When ScGaAl2N4 (space group Cm) is calculated with DFT (LDA), the hole eff. mass (directional harmonic avg.) is 2.224 m0. We ran r2SCAN+rVV10 on ordered Sr0.8Ba0.2Te (space group I4/mmm, no. 139) and found that its hole eff. mass (directional harmonic avg.) is 0.382 m0. We ran DFT-r2SCAN on CsRbCaBrI3 (space group Imm2, no. 44) (remark: doubtful) and found that its hole eff. mass (directional harmonic avg.) is 1.885 m0. We ran DFT-r2SCAN on ordered Sr0.5Ca0.5LiP (space group P-3m1, no. 164) and found that its hole eff. mass (directional harmonic avg.) is 0.299 m0. When ordered PbSe0.2Te0.8 (space group R3m, no. 160) is calculated with r2SCAN+rVV10, the hole eff. mass (directional harmonic avg.) is 0.492 m0. When ordered InP0.25As0.25Sb0.5 (space group I-4, no. 82) is calculated with DFT-r2SCAN (remark: doubtful: the gap is so narrow that the bands may be inverted), the hole eff. mass (directional harmonic avg.) is 0.045 m0. We ran DFT-PBEsol on ordered Na0.5Rb0.5TaS2 (space group P-3m1, no. 164) and found that its hole eff. mass (directional harmonic avg.) is 0.464 m0, its arithmetic mean of the Voigt and Reuss shear moduli is 53.38 GPa, its polycrystalline Young's modulus (Hill) is 131.9 GPa, its elastic stiffness constant C11 is 166.6 GPa and its elastic stiffness constant C12 is 51.13 GPa. We ran HISS on ordered Hf0.5Ti0.5Se0.75S1.25 (space group P1, no. 1) and found that its hole eff. mass (directional harmonic avg.) is 0.289 m0. We ran DFT-r2SCAN on Ca2ZrSnN4 (space group P2/m) and found that its hole eff. mass (directional harmonic avg.) is 0.430 m0. We ran DFT-r2SCAN on Ba4MgSe5 (barium magnesium selenide) (space group R-3m, no. 166) and found that its hole eff. mass (directional harmonic avg.) is 0.678 m0. When PbCaS2 (lead calcium sulfide) (space group R-3m, no. 166) is calculated with LDA (VWN), the hole eff. mass (directional harmonic avg.) is 0.324 m0. When ordered Mg2NBr0.5I0.5 (space group R-3m, no. 166) is calculated with DFT-r2SCAN, the hole eff. mass (directional harmonic avg.) is 0.378 m0. When InGaAlN3 (indium gallium aluminum nitride) (space group Pmm2, no. 25) is calculated with TASK, the hole eff. mass (directional harmonic avg.) is 0.840 m0. When YInS3 (space group Pnma) is calculated with DFT-r2SCAN (remark: doubtful), the hole eff. mass (directional harmonic avg.) is 0.656 m0. When FrLuSe2 (francium lutetium selenide) (space group R-3m, no. 166) is calculated with DFT-r2SCAN, the hole eff. mass (directional harmonic avg.) is 0.438 m0. When silver(I) cyanide (space group P6mm, no. 183) is calculated with rev-vdW-DF2, the hole eff. mass (directional harmonic avg.) is 1.339 m0, the elastic stiffness constant C11 is 19.64 GPa, the elastic stiffness constant C12 is 5.78 GPa, the elastic stiffness constant C13 is 4.07 GPa and the elastic stiffness constant C33 is 490.5 GPa. When PdTeO3 (space group P21/m, no. 11) is calculated with r2SCAN+rVV10, the hole eff. mass (directional harmonic avg.) is 1.546 m0. When Ba2HFCl2 (space group P-4m2) is calculated with HSE12 (remark: doubtful), the hole eff. mass (directional harmonic avg.) is 3.716 m0. When ordered LiInS1.5Se0.5 (space group C2, no. 5) is calculated with DFT-r2SCAN, the hole eff. mass (directional harmonic avg.) is 0.621 m0. We ran DFT-PBEsol on K6Au2SeS3 (space group R3) (remark: doubtful) and found that its hole eff. mass (directional harmonic avg.) is 2.972 m0. We ran r2SCAN+rVV10 on Sn3PtS3Se5 (space group P3m1, no. 156) and found that its hole eff. mass (directional harmonic avg.) is 1.158 m0. When MgCd2Zn3S6 (magnesium cadmium zinc sulfide) (space group P3m1, no. 156) is calculated with PBEsol+D3(BJ), the hole eff. mass (directional harmonic avg.) is 0.535 m0. When K4IClBr2 (space group I-4) is calculated with DFT-PBEsol (remark: doubtful), the hole eff. mass (directional harmonic avg.) is 8.156 m0. We ran DFT-PBEsol on BaSrSTe (space group R3m) and found that its hole eff. mass (directional harmonic avg.) is 0.443 m0, its arithmetic mean of the Voigt and Reuss shear moduli is 23.47 GPa, its polycrystalline Young's modulus (Hill) is 58.97 GPa, its elastic stiffness constant C11 is 68.25 GPa and its elastic stiffness constant C12 is 22.67 GPa.